First-principles data

Q: What does r2SCAN+rVV10 give for tetragonal BaBi₂Ga₂ in No. 139?
A: The interband part of Im ε(ω) at a photon energy of 3 eV is 19 and the interband part of Im ε(ω) at a photon energy of 5 eV is 5.8.

Task: estimate the DFT (r2SCAN) result for RuRh6Ga in P4/mmm.
Answer: interband part of Im ε(ω) at a photon energy of 3 eV 19 and interband part of Im ε(ω) at a photon energy of 5 eV 5.7

Task: estimate the DFT (r2SCAN) result for tetragonal ordered Sr₀.₅Ca₀.₅RhN in No. 115.
Answer: interband part of Im ε(ω) at a photon energy of 3 eV 8.9 and interband part of Im ε(ω) at a photon energy of 5 eV 3.3

Q: What does DFT (r2SCAN) give for tetragonal Fe₂IrTi in No. 123?
A: The interband part of Im ε(ω) at a photon energy of 0.5 eV is 57, the interband part of Im ε(ω) at a photon energy of 0.75 eV is 47, the interband part of Im ε(ω) at a photon energy of 1 eV is 37, the interband part of Im ε(ω) at a photon energy of 1.25 eV is 37, the interband part of Im ε(ω) at a photon energy of 1.5 eV is 35 and the interband part of Im ε(ω) at a photon energy of 2 eV is 32.

Q: What does DFT (r2SCAN) give for tetragonal Pt₆RhSc in No. 123?
A: The interband part of Im ε(ω) at a photon energy of 0.5 eV is 101, the interband part of Im ε(ω) at a photon energy of 0.75 eV is 73, the interband part of Im ε(ω) at a photon energy of 1 eV is 52, the interband part of Im ε(ω) at a photon energy of 1.25 eV is 37, the interband part of Im ε(ω) at a photon energy of 1.5 eV is 33 and the interband part of Im ε(ω) at a photon energy of 2 eV is 30.

Task: estimate the DFT (r2SCAN) result for tetragonal Al₂MnNi₉ in No. 123.
Answer: interband part of Im ε(ω) at a photon energy of 0.5 eV 62, interband part of Im ε(ω) at a photon energy of 0.75 eV 55, interband part of Im ε(ω) at a photon energy of 1 eV 44, interband part of Im ε(ω) at a photon energy of 1.25 eV 33, interband part of Im ε(ω) at a photon energy of 1.5 eV 33 and interband part of Im ε(ω) at a photon energy of 2 eV 28

Q: What does r2SCAN+rVV10 give for trigonal Ag₂Br₉CaRb₃ in No. 164?
A: The interband part of Im ε(ω) at a photon energy of 3 eV is 0.04 and the interband part of Im ε(ω) at a photon energy of 5 eV is 0.55.

Task: estimate the DFT (r2SCAN) result for trigonal CNSSc₃ in No. 164.
Answer: interband part of Im ε(ω) at a photon energy of 0.5 eV 8.3, interband part of Im ε(ω) at a photon energy of 0.75 eV 10, interband part of Im ε(ω) at a photon energy of 1 eV 4.5, interband part of Im ε(ω) at a photon energy of 1.25 eV 5.8, interband part of Im ε(ω) at a photon energy of 1.5 eV 9.4 and interband part of Im ε(ω) at a photon energy of 2 eV 6.1

Task: estimate the DFT (r2SCAN) result for tetragonal AlGaLaPt₂ in No. 129.
Answer: interband part of Im ε(ω) at a photon energy of 0.5 eV 69, interband part of Im ε(ω) at a photon energy of 0.75 eV 44, interband part of Im ε(ω) at a photon energy of 1 eV 34, interband part of Im ε(ω) at a photon energy of 1.25 eV 25, interband part of Im ε(ω) at a photon energy of 1.5 eV 17 and interband part of Im ε(ω) at a photon energy of 2 eV 12

Q: What does DFT (r2SCAN) give for tetragonal AlIr₅Ti₄ in No. 123?
A: The interband part of Im ε(ω) at a photon energy of 0.5 eV is 69, the interband part of Im ε(ω) at a photon energy of 0.75 eV is 35, the interband part of Im ε(ω) at a photon energy of 1 eV is 27, the interband part of Im ε(ω) at a photon energy of 1.25 eV is 14, the interband part of Im ε(ω) at a photon energy of 1.5 eV is 11 and the interband part of Im ε(ω) at a photon energy of 2 eV is 16.

Q: What does DFT (r2SCAN) give for hexagonal Er₂RhSi₃ in No. 194?
A: The interband part of Im ε(ω) at a photon energy of 3 eV is 14 and the interband part of Im ε(ω) at a photon energy of 5 eV is 9.8.

Task: estimate the DFT (r2SCAN) result for tetragonal Cu₄Rh₂Sr in No. 139.
Answer: interband part of Im ε(ω) at a photon energy of 0.5 eV 68, interband part of Im ε(ω) at a photon energy of 0.75 eV 44, interband part of Im ε(ω) at a photon energy of 1 eV 34, interband part of Im ε(ω) at a photon energy of 1.25 eV 24, interband part of Im ε(ω) at a photon energy of 1.5 eV 23 and interband part of Im ε(ω) at a photon energy of 2 eV 18

Task: estimate the DFT (r2SCAN) result for Pt2Ag5 in C2/m.
Answer: interband part of Im ε(ω) at a photon energy of 0.5 eV 82, interband part of Im ε(ω) at a photon energy of 0.75 eV 44, interband part of Im ε(ω) at a photon energy of 1 eV 29, interband part of Im ε(ω) at a photon energy of 1.25 eV 22, interband part of Im ε(ω) at a photon energy of 1.5 eV 22 and interband part of Im ε(ω) at a photon energy of 2 eV 14

Task: estimate the DFT (r2SCAN) result for monoclinic AgGa₂Y₂ in No. 12.
Answer: interband part of Im ε(ω) at a photon energy of 0.5 eV 58, interband part of Im ε(ω) at a photon energy of 0.75 eV 46, interband part of Im ε(ω) at a photon energy of 1 eV 38, interband part of Im ε(ω) at a photon energy of 1.25 eV 28, interband part of Im ε(ω) at a photon energy of 1.5 eV 21 and interband part of Im ε(ω) at a photon energy of 2 eV 12

Task: estimate the DFT (r2SCAN) result for monoclinic AuCa₂Si in No. 11.
Answer: interband part of Im ε(ω) at a photon energy of 0.5 eV 9.8, interband part of Im ε(ω) at a photon energy of 0.75 eV 12, interband part of Im ε(ω) at a photon energy of 1 eV 19, interband part of Im ε(ω) at a photon energy of 1.25 eV 22, interband part of Im ε(ω) at a photon energy of 1.5 eV 25 and interband part of Im ε(ω) at a photon energy of 2 eV 14

Q: What does DFT (r2SCAN) give for monoclinic GeSc₆Se₂Te₃ in No. 12?
A: The interband part of Im ε(ω) at a photon energy of 3 eV is 6.9 and the interband part of Im ε(ω) at a photon energy of 5 eV is 7.9.

Q: What does DFT (r2SCAN) give for rhombohedral CaCu₂Ni in No. 160?
A: The interband part of Im ε(ω) at a photon energy of 0.5 eV is 27, the interband part of Im ε(ω) at a photon energy of 0.75 eV is 11, the interband part of Im ε(ω) at a photon energy of 1 eV is 12, the interband part of Im ε(ω) at a photon energy of 1.25 eV is 13, the interband part of Im ε(ω) at a photon energy of 1.5 eV is 14 and the interband part of Im ε(ω) at a photon energy of 2 eV is 12.

Q: What does DFT (r2SCAN) give for cubic BaPPt in No. 198?
A: The interband part of Im ε(ω) at a photon energy of 3 eV is 11 and the interband part of Im ε(ω) at a photon energy of 5 eV is 5.7.

Task: estimate the DFT (r2SCAN) result for cubic CuLaNiY in No. 216.
Answer: interband part of Im ε(ω) at a photon energy of 0.5 eV 92, interband part of Im ε(ω) at a photon energy of 0.75 eV 28, interband part of Im ε(ω) at a photon energy of 1 eV 18, interband part of Im ε(ω) at a photon energy of 1.25 eV 14, interband part of Im ε(ω) at a photon energy of 1.5 eV 13 and interband part of Im ε(ω) at a photon energy of 2 eV 13

Q: What does DFT (r2SCAN) give for Ti2InGa in P4/mmm?
A: The interband part of Im ε(ω) at a photon energy of 3 eV is 13 and the interband part of Im ε(ω) at a photon energy of 5 eV is 16.

Q: What does DFT (r2SCAN) give for hexagonal Cu₂Si in No. 189?
A: The interband part of Im ε(ω) at a photon energy of 0.5 eV is 134, the interband part of Im ε(ω) at a photon energy of 0.75 eV is 75, the interband part of Im ε(ω) at a photon energy of 1 eV is 43, the interband part of Im ε(ω) at a photon energy of 1.25 eV is 32, the interband part of Im ε(ω) at a photon energy of 1.5 eV is 24 and the interband part of Im ε(ω) at a photon energy of 2 eV is 21.

Q: What does DFT (r2SCAN) give for tetragonal BIr₂RhSc in No. 123?
A: The interband part of Im ε(ω) at a photon energy of 0.5 eV is 21, the interband part of Im ε(ω) at a photon energy of 0.75 eV is 16, the interband part of Im ε(ω) at a photon energy of 1 eV is 15, the interband part of Im ε(ω) at a photon energy of 1.25 eV is 19, the interband part of Im ε(ω) at a photon energy of 1.5 eV is 16 and the interband part of Im ε(ω) at a photon energy of 2 eV is 22.

Task: estimate the DFT (r2SCAN) result for Zr3Zn2Ga in Cmmm.
Answer: interband part of Im ε(ω) at a photon energy of 0.5 eV 56, interband part of Im ε(ω) at a photon energy of 0.75 eV 47, interband part of Im ε(ω) at a photon energy of 1 eV 39, interband part of Im ε(ω) at a photon energy of 1.25 eV 27, interband part of Im ε(ω) at a photon energy of 1.5 eV 21 and interband part of Im ε(ω) at a photon energy of 2 eV 18

Task: estimate the DFT (r2SCAN) result for SrLa8Co2 in C2/m.
Answer: interband part of Im ε(ω) at a photon energy of 3 eV 12 and interband part of Im ε(ω) at a photon energy of 5 eV 4.1

Q: What does DFT (r2SCAN) give for tetragonal MgPrSn in No. 139?
A: The interband part of Im ε(ω) at a photon energy of 0.5 eV is 28, the interband part of Im ε(ω) at a photon energy of 0.75 eV is 25, the interband part of Im ε(ω) at a photon energy of 1 eV is 22, the interband part of Im ε(ω) at a photon energy of 1.25 eV is 19, the interband part of Im ε(ω) at a photon energy of 1.5 eV is 15 and the interband part of Im ε(ω) at a photon energy of 2 eV is 15.

Task: estimate the DFT (r2SCAN) result for Y12Cu5In in Immm.
Answer: interband part of Im ε(ω) at a photon energy of 0.5 eV 69, interband part of Im ε(ω) at a photon energy of 0.75 eV 50, interband part of Im ε(ω) at a photon energy of 1 eV 36, interband part of Im ε(ω) at a photon energy of 1.25 eV 31, interband part of Im ε(ω) at a photon energy of 1.5 eV 25 and interband part of Im ε(ω) at a photon energy of 2 eV 15

Q: What does DFT (r2SCAN) give for orthorhombic Hf₂MgN₄Zr in No. 74?
A: The interband part of Im ε(ω) at a photon energy of 0.5 eV is 23, the interband part of Im ε(ω) at a photon energy of 0.75 eV is 5.6, the interband part of Im ε(ω) at a photon energy of 1 eV is 2.4, the interband part of Im ε(ω) at a photon energy of 1.25 eV is 3.9, the interband part of Im ε(ω) at a photon energy of 1.5 eV is 4.3 and the interband part of Im ε(ω) at a photon energy of 2 eV is 2.6.

Q: What does DFT (r2SCAN) give for tetragonal Al₂VW₅ in No. 115?
A: The interband part of Im ε(ω) at a photon energy of 3 eV is 24 and the interband part of Im ε(ω) at a photon energy of 5 eV is 16.

Q: What does r2SCAN+rVV10 give for monoclinic Ni₂SeTaTe₂ in No. 11?
A: The interband part of Im ε(ω) at a photon energy of 0.5 eV is 27, the interband part of Im ε(ω) at a photon energy of 0.75 eV is 13, the interband part of Im ε(ω) at a photon energy of 1 eV is 7.9, the interband part of Im ε(ω) at a photon energy of 1.25 eV is 7.8, the interband part of Im ε(ω) at a photon energy of 1.5 eV is 10 and the interband part of Im ε(ω) at a photon energy of 2 eV is 13.

Task: estimate the DFT (r2SCAN) result for tetragonal AlPt₅Sb in No. 123.
Answer: interband part of Im ε(ω) at a photon energy of 3 eV 12 and interband part of Im ε(ω) at a photon energy of 5 eV 6.2

Q: What does DFT (r2SCAN) give for hexagonal Ag₂CaGa₃ in No. 191?
A: The interband part of Im ε(ω) at a photon energy of 0.5 eV is 34, the interband part of Im ε(ω) at a photon energy of 0.75 eV is 25, the interband part of Im ε(ω) at a photon energy of 1 eV is 59, the interband part of Im ε(ω) at a photon energy of 1.25 eV is 38, the interband part of Im ε(ω) at a photon energy of 1.5 eV is 20 and the interband part of Im ε(ω) at a photon energy of 2 eV is 10.

Q: What does DFT (r2SCAN) give for orthorhombic AlLa₂Rh₂ in No. 71?
A: The interband part of Im ε(ω) at a photon energy of 0.5 eV is 62, the interband part of Im ε(ω) at a photon energy of 0.75 eV is 45, the interband part of Im ε(ω) at a photon energy of 1 eV is 32, the interband part of Im ε(ω) at a photon energy of 1.25 eV is 25, the interband part of Im ε(ω) at a photon energy of 1.5 eV is 20 and the interband part of Im ε(ω) at a photon energy of 2 eV is 15.